Computed values

Within LAK, yttrium aluminum nitride (Y3AlN) (space group Pm-3m, #221) (on the lattice of Sc3AlN) is found to have a N(E) within ~0.2 eV of EF of 0.298 states/eV per atom. Experimentally, unstrained Fe0.5Co0.5 (B2, Pm-3m) has an ordered moment of 3 μB (for Fe, ordered alloy, approximate value, polarised neutron diffraction). Within LDA, α′-CoFe (-3% biaxial strain in the (111) plane) is found to have a N(E) within ~0.2 eV of EF of 0.958 states/eV per atom, a Fermi velocity averaged over the Fermi surface of 3.098 10⁵ m/s, a DOS spin polarization near EF of -63.58 %, a maximum site-projected spin moment of 2.506 μ_B, an elastic strain energy of 33.94 meV atom⁻¹ and a ⟨σ∥⟩ (tension positive) of -16.57 GPa.